| formula | symmetry | system | method | surface energy σ [J/m^2] |
|---|---|---|---|---|
| tricobalt carbide (Co3C) | Pnma | (031) surface plane | DFT (r2SCAN) | 1.98 |
| (001) δ′-strontium metasilicate surface | - | - | DFT (r2SCAN) | 0.83 |
| (331) SnRh2Mg surface | Fm-3m | - | DFT (r2SCAN) | 1.55 |
| Ca3V2O8 | C2/m | (20-1) surface | DFT (r2SCAN) | 0.70 |